First-principles data

According to DFT-r2SCAN, actinium rhodium hydride (Ac<sub>4</sub>RhH<sub>12</sub>) (No. 229) has an energy of formation of -0.48 eV per atom. At the DD-r2SCANH with spin-orbit coupling level, Cu<sub>2</sub>CdGeSe<sub>2</sub>S<sub>2</sub> (No. 5) shows an excess of the least direct gap over the band gap by DD-r2SCANH of 0.00 eV.